With GGA-PBEsol, we obtain for NbO2 in Fm-3m (at 6 GPa) a density of states within about 0.2 eV of the Fermi level of 1.121 states/eV per atom and a mean Fermi velocity of 1.970 10⁵ m/s. Calculations on Mg6As3Bi in R-3m (ε_biax = -0.75% in the (0001) plane) with GGA-PBE yield a density of states within about 0.2 eV of the Fermi level of 0.123 states/eV per atom.